DFT results

YbBa$_2$SbO$_6$ in Fm$\bar{3}$m, no. 225; r2SCAN meta-GGA; mass density: 7.51 g cm⁻³; signed distance to the hull of all other phases (positive above): -120 meV per atom; E$_{coh}$ per atom: 5.42 eV/atom
ScMo2O6 in P21; r²SCAN+U; mass density: 5.28 g cm⁻³; signed distance to the hull of all other phases (positive above): 33 meV per atom